Computed values

We ran RPBE on a (100) slab of monoclinic cobalt gallium germanide Co2GaGe (P2_1, monoclinic) and found that its RPBE-calculated adsorption energy E_ads for CO is -1.82 eV. We ran evGW0 from r2SCAN on Ga8SbBr8Cl7 (P2) and found that its lowest direct quasiparticle bandgap at the evGW₀ level is 2.66 eV. We ran r2SCAN+rVV10 on the (01-15) surface of Li3Sr2Bi (R-3m) and found that its surface formation energy is 0.47 J/m². When trigonal PbGe2O6 (P-31m, trigonal) is calculated with r2SCAN+rVV10, the net magnetization is 0.00 μB/atom. When hexagonal intermetallic Zr6AuSn2 (P-62m, hexagonal) (pair: Au Sn) is calculated with PET-MAD, in a cluster expansion on structures that the potential relaxed and DFT didn't, the disordering temperature T_dis (MLIP-CE) is 2160 K, the fraction of antisite defects at 1000 K (ML potential cluster expansion) is 2.5 % and the ordering energy ΔE_ord (CE trained on ML potential energies) is 41 meV/atom. When orthorhombic intermetallic Ba3AgAu (Pnma, orthorhombic) is calculated with r2SCAN+rVV10, the shear modulus G is 9 GPa and the Young's modulus of elasticity is 24 GPa. We ran r2SCAN+rVV10 on Cd14SnTe16 (I-42m) and found that its E_f is -0.40 eV/atom. When monoclinic In2Cu2Tl3Li2NaS10 (C2, monoclinic) is calculated with HSE06, the calculated direct band gap is 0.92 eV and the calculated E_g (with SOC) is 0.94 eV. When triclinic yttrium nickel oxide Y2Ni2O7 (P-1, triclinic) is calculated with r2SCAN (remark: the magnetic order is undecided), the largest atomic magnetic moment is 1.93 Bohr magnetons and the magnetization is 0.48 T. When a (111) slab of B2 TlMg (Pm-3m, cubic) is calculated with r2SCAN, the surface formation energy is 0.51 J/m². We ran r2SCAN+rVV10 on cubic calcium cadmium sulfide Ca3CdS4 (Pm-3m, cubic) and found that its ρ is 3.38 g/cm³, its decomposition energy (negative if stable) is 29 meV/atom and its energy of cohesion is 4.57 eV/atom. When Cu3Ni16O19 (R3) (ion: O, by: vacancy, directions: 1) is calculated with r2SCAN+U (on a learned potential's structures, which DFT didn't relax again where its forces were small, with any size correction from that potential's own relaxations) (remark: here with no correction for the supercell's size), the diffusion barrier of oxygen vacancies along the easiest route is 4.43 eV.